Simulation summary

We ran hybrid DFT (HSE06) on LiRaCl3 (space group Pm-3m) and found that its calculated band gap is 6.00 eV.
When TiBH (space group R-3m) is calculated with DFT (PBEsol), the phonon-limited resistivity at 300 K is 8.2 μΩ cm.
We ran hybrid DFT (HSE06) on HgBi2Po4 (space group R-3m) and found that its calculated band gap is 0.00 eV.
We ran r²SCAN+rVV10 on Na2(OH)Br (space group P2_1/m, No. 11) and found that its formation energy is -1.60 eV/atom.
When Mg3Hg2Sn (space group Pmma) (wavelength: 250, thickness: 10) is calculated with PBEsol, from the optical spectrum, the plasma energy of the free electrons is 8.21 eV.
We ran hybrid DFT (HSE06) on BiBO3 (space group P21/c) and found that its net magnetic moment is 0.00 μB/atom.
When tin monoxide (space group Pca2_1, No. 29) is calculated with DFT (r2SCAN), the calculated Kane energy of the transition across the least direct gap is 0.77 eV and the calculated height of the onset of absorption above the band gap is 0.54 eV.
We ran r²SCAN+rVV10 on KBe2H2F3 (space group P31m, No. 157) and found that its density is 2.05 g/cm³ and its cohesive energy is 4.14 eV/atom.